WHfSeTe3 (Pm, no. 6) | r2SCAN+rVV10 | density ρ: 8.628 g cm⁻³ | average distance from each atom to its closest neighbor: 2.687 Å | unit cell dimension a: 6.378 Å | unit-cell edge length b: 3.691 Å | lattice parameter c: 6.738 Å | β (conventional cell): 90.77 °
AlCr2YO6 (R3, no. 146), R3 ordered phase, 50% dissimilar pairs | hybrid DFT (HSE06) (remark: not the ground state) | density ρ: 5.128 g cm⁻³ | average distance from each atom to its closest neighbor: 1.945 Å | unit cell dimension a: 5.133 Å | lattice parameter c: 26.89 Å
Ag2PdO (Cmcm, no. 63) | DFT (r2SCAN) | density ρ: 9.456 g cm⁻³ | average distance from each atom to its closest neighbor: 2.219 Å | unit cell dimension a: 7.930 Å | unit-cell edge length b: 5.376 Å | lattice parameter c: 5.572 Å | ⟨dNN⟩ (O site, 6-fold coordination): 2.350 Å
scheelite lutetium orthophosphate | hybrid DFT (HSE06) | density ρ: 7.126 g cm⁻³ | average distance from each atom to its closest neighbor: 1.670 Å | unit cell dimension a: 4.772 Å | lattice parameter c: 11.05 Å | ⟨dNN⟩ (P site, 4-fold coordination): 1.541 Å [experiment: LuPO4 (I41/amd): density 6.53 g/cm³]
ScAsS2 (C2/c, no. 15) | DFT (r2SCAN) | density ρ: 3.456 g cm⁻³ | average distance from each atom to its closest neighbor: 2.509 Å | unit cell dimension a: 15.82 Å | unit-cell edge length b: 3.628 Å | lattice parameter c: 6.217 Å | β (conventional cell): 97.68 °
W2CoAl3 (R-3m) | DFT (r2SCAN) | density ρ: 10.38 g cm⁻³ | average distance from each atom to its closest neighbor: 2.483 Å | unit cell dimension a: 4.981 Å | lattice parameter c: 11.34 Å | ⟨dNN⟩ (W site, 16-fold coordination): 2.885 Å
ScSnN2 (P4/mmm) | DFT (r2SCAN) | density ρ: 6.280 g cm⁻³ | average distance from each atom to its closest neighbor: 2.324 Å | unit cell dimension a: 3.287 Å | lattice parameter c: 4.692 Å | ⟨dNN⟩ (Sn site, 6-fold coordination): 2.331 Å
Bi2Te3-type diindium tritelluride | r2SCAN+D3(BJ) | density ρ: 6.595 g cm⁻³ | average distance from each atom to its closest neighbor: 2.931 Å | unit cell dimension a: 4.268 Å | lattice parameter c: 29.33 Å | shortest In–X distance (X any atom): 2.878 Å [experiment: a = 4.27, c = 29.65 Å (tetradymite type, high-pressure phase); In2Te3 (α, sphalerite, F-43m): density 5.79 g/cm³]
RuTa3 (P21/m) | DFT (r2SCAN) | density ρ: 15.83 g cm⁻³ | average distance from each atom to its closest neighbor: 2.715 Å | unit cell dimension a: 6.473 Å | unit-cell edge length b: 3.223 Å | lattice parameter c: 6.475 Å | β (conventional cell): 90.49 °
AlCu2Y2 (Cmmm, no. 65) | DFT (r2SCAN) | density ρ: 5.450 g cm⁻³ | average distance from each atom to its closest neighbor: 2.704 Å | unit cell dimension a: 4.138 Å | unit-cell edge length b: 13.60 Å | lattice parameter c: 3.594 Å | ⟨dNN⟩ (Al site, 2-fold coordination): 2.682 Å
TcCaF6 (Fm-3m, no. 225) | DFT-PBEsol | density ρ: 2.908 g cm⁻³ | average distance from each atom to its closest neighbor: 1.965 Å | unit cell dimension a: 8.318 Å | shortest Tc–X distance (X any atom): 1.926 Å
InZrN2 (Fd-3m) | DFT (r2SCAN) | density ρ: 7.761 g cm⁻³ | average distance from each atom to its closest neighbor: 2.319 Å | unit cell dimension a: 9.288 Å
NiTaHf2Si4 (Pmm2, no. 25) | DFT (r2SCAN) | density ρ: 9.510 g cm⁻³ | average distance from each atom to its closest neighbor: 2.477 Å | unit cell dimension a: 3.770 Å | unit-cell edge length b: 6.809 Å | lattice parameter c: 4.822 Å | ⟨dNN⟩ (Ta site, 12-fold coordination): 2.811 Å
CuNi3Ir3 (Cm, no. 8) | DFT (r2SCAN) | density ρ: 15.63 g cm⁻³ | average distance from each atom to its closest neighbor: 2.546 Å | unit cell dimension a: 8.432 Å | unit-cell edge length b: 2.651 Å | lattice parameter c: 7.787 Å | β (conventional cell): 94.64 °
CsCl-type BiTh | DFT-PBEsol | density ρ: 12.48 g cm⁻³ | average distance from each atom to its closest neighbor: 3.366 Å
In3Co2Ag4Au3 (P3m1, no. 156) | DFT (r2SCAN) | density ρ: 11.51 g cm⁻³ | average distance from each atom to its closest neighbor: 2.815 Å | unit cell dimension a: 3.022 Å | lattice parameter c: 27.07 Å | ⟨dNN⟩ (Co site, 12-fold coordination): 2.869 Å